Simulation summary

| Crystal | Case | Method | Remark | Result |
|---|---|---|---|---|
| substitutional Ag on the S site in freestanding 2H-MoS2 monolayer | - | dielectric-dependent range-separated hybrid r²SCAN | - | most stable charge with Fermi level in mid gap 0.00 e; highest stable charge 1 e; lowest stable charge -1 e |
| single Ni atom inserted into an amorphous SiCN:H network with 39 at.% H | q = +3, average of the lowest-energy sites of the cells | r²SCAN | this method missed its lab check; the glass is a bond-switching model; charge or spin leaves the guest in some cells | distance from Ni to its nearest atom 1.77 Å |
| SiH3I* dissociation to SiH3* + I* on Ni-terminated δ-Ni2Si(100) (cell axes ordered b < a < c) | - | optB88-vdW//rev-vdW-DF2 | the same calculation in rev-vdW-DF2 missed its lab check; it probably has a faster way to split | activation barrier from the adsorbed reactant 0.30 eV; energy of the transition state relative to the gas-phase reactant -1.82 eV |
| low-density a-InGaZnO4 model with ρ = 5.53 g·cm⁻³ | In atom (bonded to 5 O; 2.94 Å from the defect) at interstitial H (charge -1; as H on metal; nearest metals In at 1.7 Å, Ga at 2.9 Å, In at 2.9 Å, Ga at 3.4 Å and Ga at 3.5 Å) | r²SCAN | such values missed their lab check, which had only other elements; a learned potential made the glass; usually not the lowest form at this charge; includes a lasting rearrangement of the glass | quadrupole coupling C_Q of ¹¹⁵In -193 MHz; field-gradient asymmetry η 0.70 |